{"compound": "C22H25Br2NO2S2Sn", "space_group": "No. 2", "method": "optB88-vdW", "hole effective mass m_h* harmonically averaged over directions [m₀]": 3.755}
{"compound": "Rh5Sn3", "space_group": "Cmmm", "system": "-3.6% biaxial strain in the (001) plane", "method": "LDA", "density of electronic states g(E) within roughly 0.2 eV on either side of the Fermi level [states/eV per atom]": 0.643}
{"compound": "ScTi4Ga5", "space_group": "P4/mmm", "method": "r²SCAN", "remark": "doubtful: it includes the strain energy of another functional's geometry", "heat of formation [eV/atom]": -0.53}
{"compound": "Pb2CdBeTe4", "space_group": "No. 156", "method": "WC", "electron band mass [m₀]": 0.57}